First-principles data

According to r2SCAN+rVV10, Pb<sub>4</sub>BiO<sub>4</sub>(PO<sub>4</sub>) (space group P-1, No. 2) has a theoretical smallest direct gap including spin–orbit coupling (SOC) of 2.82 eV.